Relaxed structures from a DFT study of Ta(NMe2)5 adsorbed on bare TiN(111), ending in Ti

They can include metastable forms and reference structures, such as a clean host or a free molecule. Learned potentials proposed many of the starting structures, and made any amorphous part.

A slab (C10H30N62O19TaTi76), relaxed in rev-vdW-DF2 with the first 76 atoms held:
198
Lattice="13.0385 0 0 -6.5193 11.2917 0 0 0 32.0448" pbc="T T F"
O 1.715 0.198 5.007
O 6.863 0.792 5.007
O 12.009 1.387 5.007
O 4.118 1.981 5.007
O 9.264 2.576 5.007
O 1.373 3.169 5.007
O 6.519 3.764 5.007
O -1.373 4.358 5.007
O 3.774 4.953 5.007
O 8.921 5.547 5.007
O 1.029 6.142 5.007
O 6.177 6.735 5.007
O -1.715 7.329 5.007
O 3.431 7.924 5.007
O -4.46 8.518 5.007
O 0.686 9.113 5.007
O 5.833 9.707 5.007
O -2.059 10.301 5.007
O 3.088 10.895 5.007
Ti 3.431 0.397 5.958
Ti 8.578 0.99 5.958
Ti 0.686 1.585 5.958
Ti 5.833 2.179 5.958
Ti 10.979 2.773 5.958
Ti 3.088 3.368 5.958
Ti 8.234 3.962 5.958
Ti 0.344 4.556 5.958
Ti 5.49 5.15 5.958
Ti -2.401 5.745 5.958
Ti 2.745 6.339 5.958
Ti 7.892 6.934 5.958
Ti 0 7.527 5.958
Ti 5.147 8.122 5.958
Ti -2.745 8.716 5.958
Ti 2.401 9.311 5.958
Ti -5.49 9.905 5.958
Ti -0.344 10.5 5.958
Ti 4.804 11.094 5.958
N 0 0 7.18
N 5.147 0.595 7.18
N 10.293 1.189 7.18
N 2.401 1.782 7.18
N 7.549 2.377 7.18
N -0.344 2.971 7.18
N 4.804 3.566 7.18
N 9.951 4.16 7.18
N 2.059 4.755 7.18
N 7.205 5.348 7.18
N -0.686 5.943 7.18
N 4.46 6.537 7.18
N -3.431 7.132 7.18
N 1.715 7.726 7.18
N 6.863 8.321 7.18
N -1.029 8.915 7.18
N 4.118 9.508 7.18
N -3.774 10.103 7.18
N 1.373 10.697 7.18
Ti 1.715 0.198 8.401
Ti 6.863 0.792 8.401
Ti 12.009 1.387 8.401
Ti 4.118 1.981 8.401
Ti 9.264 2.576 8.401
Ti 1.373 3.169 8.401
Ti 6.519 3.764 8.401
Ti -1.373 4.358 8.401
Ti 3.774 4.953 8.401
Ti 8.921 5.547 8.401
Ti 1.029 6.142 8.401
Ti 6.177 6.735 8.401
Ti -1.715 7.329 8.401
Ti 3.431 7.924 8.401
Ti -4.46 8.518 8.401
Ti 0.686 9.113 8.401
Ti 5.833 9.707 8.401
Ti -2.059 10.301 8.401
Ti 3.088 10.895 8.401
N 3.424 0.39 9.635
N 8.583 0.996 9.637
N 0.683 1.581 9.638
N 5.827 2.175 9.633
N 10.978 2.772 9.643
N 3.081 3.365 9.634
N 8.233 3.966 9.633
N 0.34 4.555 9.639
N 5.489 5.149 9.632
N -2.4 5.751 9.635
N 2.739 6.339 9.636
N 7.899 6.933 9.644
N 0.002 7.539 9.638
N 5.15 8.125 9.635
N -2.738 8.713 9.647
N 2.407 9.32 9.64
N -5.489 9.902 9.638
N -0.335 10.503 9.641
N 4.801 11.098 9.645
Ti 5.125 0.584 10.867
Ti 10.28 1.185 10.897
Ti 2.39 1.772 10.872
Ti 7.542 2.388 10.867
Ti -0.328 2.963 10.876
Ti 4.798 3.558 10.866
Ti 9.943 4.191 10.859
Ti 2.048 4.755 10.874
Ti 7.199 5.352 10.869
Ti -0.682 5.961 10.871
Ti 4.456 6.537 10.866
Ti -3.416 7.118 10.898
Ti 1.723 7.745 10.873
Ti 6.867 8.316 10.884
Ti -1.016 8.935 10.886
Ti 4.13 9.512 10.882
Ti -3.775 10.095 10.88
Ti 1.39 10.713 10.883
Ti 6.517 11.285 10.879
N -1.368 4.368 12.034
N 1.714 0.19 12.13
N 6.872 0.802 12.055
N 12.007 1.382 12.087
N 4.104 1.973 12.093
N 9.251 2.582 12.066
N 1.367 3.166 12.097
N 6.485 3.761 12.095
N 3.759 4.944 12.095
N 1.028 6.138 12.104
N 6.172 6.729 12.104
N -1.72 7.316 12.135
N 3.438 7.909 12.09
N -4.432 8.497 12.107
N 0.702 9.153 12.103
N 5.832 9.709 12.122
N -2.054 10.297 12.11
N 3.086 10.935 12.145
N 8.943 5.561 12.17
Ti 3.463 0.378 13.192
Ti 0.663 1.56 13.24
Ti 5.851 2.149 13.2
Ti 10.947 2.8 13.198
Ti 3.061 3.349 13.182
Ti 8.208 3.959 13.155
Ti 0.281 4.545 13.245
Ti 5.452 5.14 13.181
Ti 2.74 6.335 13.2
Ti 7.883 6.961 13.225
Ti 0.003 7.531 13.18
Ti 5.127 8.104 13.183
Ti -2.727 8.726 13.209
Ti 2.42 9.339 13.177
Ti -5.502 9.892 13.227
Ti -0.295 10.556 13.25
Ti 4.843 11.129 13.261
Ti 8.539 1.081 13.44
Ti -2.321 5.627 13.394
H -0.531 6.076 14.194
H 1.45 10.591 14.16
N -6.36 11.178 14.737
H 1.821 1.366 14.866
C -1.379 4.127 14.94
C 6.835 1.177 15.005
H 8.89 6.417 15.003
H -1.607 2.933 15.135
H 4.732 10.231 15.102
H 6.054 1.972 15.233
H 7.047 6.559 15.265
H 6.374 0.249 15.432
N 7.821 4.569 15.405
C 1.109 0.695 15.504
H -0.416 4.199 15.507
N -2.372 5.04 15.465
N 8.134 1.403 15.611
Ta 9.432 3.193 15.554
C 7.991 6.016 15.555
C 5.605 10.739 15.638
H 5.705 4.654 15.819
H 1.843 0.063 16.037
H 11.725 0.277 16.244
H 0.615 1.371 16.222
H 1.704 10.648 16.221
C 6.648 4.255 16.254
H 5.953 9.921 16.295
H 6.519 3.181 16.404
H -0.953 6.298 16.419
C 8.428 0.362 16.624
C -1.938 5.842 16.619
H 8.179 6.318 16.603
H -2.65 6.662 16.783
H 9.482 0.414 16.918
H -0.676 2.634 17.1
H 6.775 4.728 17.248
N 10.272 2.747 17.368
H 7.798 0.509 17.52
H -1.882 5.231 17.535
C -1.432 2.539 17.89
H 8.284 2.89 18.102
H 11.713 1.534 18.353
C 9.316 2.77 18.469
H -1.182 3.278 18.678
H 9.35 1.832 19.061
H 9.524 3.609 19.162

A slab (C10H30N62O19TaTi76), relaxed in vdW-DF2 with the first 76 atoms held:
198
Lattice="13.3432 0 0 -6.6716 11.5556 0 0 0 32.7936" pbc="T T F"
O 1.756 0.203 5.124
O 7.023 0.811 5.124
O 12.289 1.419 5.124
O 4.214 2.027 5.124
O 9.48 2.636 5.124
O 1.405 3.243 5.124
O 6.671 3.852 5.124
O -1.405 4.46 5.124
O 3.862 5.069 5.124
O 9.13 5.676 5.124
O 1.054 6.285 5.124
O 6.321 6.893 5.124
O -1.756 7.5 5.124
O 3.511 8.109 5.124
O -4.564 8.717 5.124
O 0.702 9.326 5.124
O 5.97 9.933 5.124
O -2.107 10.542 5.124
O 3.16 11.15 5.124
Ti 3.511 0.406 6.098
Ti 8.778 1.014 6.098
Ti 0.702 1.622 6.098
Ti 5.97 2.23 6.098
Ti 11.236 2.838 6.098
Ti 3.16 3.446 6.098
Ti 8.427 4.055 6.098
Ti 0.351 4.663 6.098
Ti 5.618 5.271 6.098
Ti -2.457 5.879 6.098
Ti 2.809 6.487 6.098
Ti 8.076 7.096 6.098
Ti 0 7.703 6.098
Ti 5.267 8.312 6.098
Ti -2.809 8.92 6.098
Ti 2.458 9.529 6.098
Ti -5.618 10.136 6.098
Ti -0.352 10.745 6.098
Ti 4.916 11.353 6.098
N 0 0 7.348
N 5.268 0.609 7.348
N 10.534 1.216 7.348
N 2.458 1.824 7.348
N 7.725 2.433 7.348
N -0.352 3.041 7.348
N 4.916 3.649 7.348
N 10.183 4.257 7.348
N 2.107 4.866 7.348
N 7.373 5.473 7.348
N -0.702 6.082 7.348
N 4.564 6.69 7.348
N -3.511 7.299 7.348
N 1.756 7.906 7.348
N 7.023 8.515 7.348
N -1.054 9.123 7.348
N 4.214 9.73 7.348
N -3.862 10.339 7.348
N 1.405 10.947 7.348
Ti 1.756 0.203 8.597
Ti 7.023 0.811 8.597
Ti 12.289 1.419 8.597
Ti 4.214 2.027 8.597
Ti 9.48 2.636 8.597
Ti 1.405 3.243 8.597
Ti 6.671 3.852 8.597
Ti -1.405 4.46 8.597
Ti 3.862 5.069 8.597
Ti 9.13 5.676 8.597
Ti 1.054 6.285 8.597
Ti 6.321 6.893 8.597
Ti -1.756 7.5 8.597
Ti 3.511 8.109 8.597
Ti -4.564 8.717 8.597
Ti 0.702 9.326 8.597
Ti 5.97 9.933 8.597
Ti -2.107 10.542 8.597
Ti 3.16 11.15 8.597
N 3.504 0.398 9.855
N 8.785 1.021 9.861
N 0.695 1.618 9.863
N 5.967 2.227 9.855
N 11.232 2.838 9.868
N 3.154 3.441 9.855
N 8.428 4.057 9.862
N 0.346 4.659 9.862
N 5.619 5.268 9.853
N -2.457 5.884 9.86
N 2.803 6.484 9.854
N 8.084 7.093 9.867
N 0.002 7.712 9.857
N 5.272 8.313 9.853
N -2.803 8.916 9.866
N 2.464 9.54 9.861
N -5.619 10.134 9.861
N -0.341 10.75 9.859
N 4.913 11.359 9.87
Ti 5.246 0.6 11.11
Ti 2.441 1.811 11.121
Ti 7.718 2.441 11.129
Ti -0.341 3.027 11.139
Ti 4.916 3.634 11.117
Ti 10.178 4.298 11.12
Ti 2.092 4.863 11.123
Ti 7.367 5.474 11.118
Ti -0.699 6.097 11.125
Ti 4.559 6.691 11.11
Ti 1.766 7.926 11.116
Ti 7.026 8.512 11.134
Ti -1.036 9.148 11.123
Ti 4.234 9.729 11.122
Ti -3.868 10.328 11.127
Ti 1.428 10.969 11.14
Ti 6.67 11.544 11.141
Ti 10.519 1.218 11.156
Ti -3.493 7.278 11.155
N 7.029 0.818 12.34
N -1.401 4.47 12.324
N 1.755 0.194 12.423
N 12.288 1.412 12.384
N 4.203 2.02 12.369
N 9.467 2.645 12.355
N 1.4 3.238 12.374
N 6.636 3.848 12.391
N 3.844 5.057 12.369
N 1.055 6.28 12.379
N 6.321 6.885 12.385
N -1.757 7.49 12.41
N 3.518 8.095 12.364
N -4.537 8.695 12.383
N 0.719 9.362 12.372
N 5.973 9.935 12.422
N -2.102 10.534 12.373
N 3.157 11.187 12.419
N 9.15 5.69 12.475
Ti 3.565 0.379 13.478
Ti 0.681 1.605 13.545
Ti 5.988 2.187 13.522
Ti 11.189 2.864 13.53
Ti 3.131 3.426 13.484
Ti 8.402 4.043 13.477
Ti 5.563 5.265 13.474
Ti 2.804 6.485 13.501
Ti 8.072 7.145 13.523
Ti 0.003 7.709 13.475
Ti 5.243 8.282 13.482
Ti -2.783 8.933 13.508
Ti 2.474 9.553 13.475
Ti -0.311 10.782 13.549
Ti 0.295 4.648 13.561
Ti -5.617 10.119 13.555
Ti 4.924 11.388 13.553
Ti -2.371 5.756 13.739
Ti 8.731 1.121 13.799
H -0.534 6.228 14.483
H 1.468 10.826 14.456
N -6.498 11.415 15.118
C -1.359 4.199 15.337
C 6.996 1.249 15.412
H 1.804 1.295 15.379
H 9.012 6.518 15.432
H -1.61 3.07 15.539
H 4.94 10.406 15.478
H 6.262 2.061 15.634
H 6.53 0.343 15.831
N -2.393 5.125 15.834
H 7.238 6.651 15.806
H -0.419 4.3 15.907
N 7.995 4.652 15.856
C 1.109 0.646 15.973
N 8.324 1.452 16.004
Ta 9.639 3.267 15.959
C 8.176 6.119 16.037
C 5.782 10.895 16.027
H 5.891 4.741 16.338
H -4.89 11.541 16.534
H 1.697 10.949 16.62
H 12.035 0.128 16.659
H 0.579 1.297 16.675
C 6.823 4.329 16.746
H 6.172 10.089 16.661
H -1 6.426 16.799
H 6.694 3.264 16.885
C 8.614 0.38 17.02
C -1.964 5.949 17.002
H 8.433 6.383 17.072
H -2.694 6.739 17.176
H 9.669 0.397 17.284
H -0.781 2.623 17.503
H 6.985 4.781 17.734
N 10.471 2.79 17.816
H 8.015 0.545 17.923
H -1.881 5.34 17.908
C 11.833 2.546 18.307
H 8.507 2.91 18.642
H 11.922 1.543 18.756
C 9.541 2.771 18.965
H -1.228 3.271 19.085
H 9.596 1.817 19.512
H 9.781 3.575 19.676
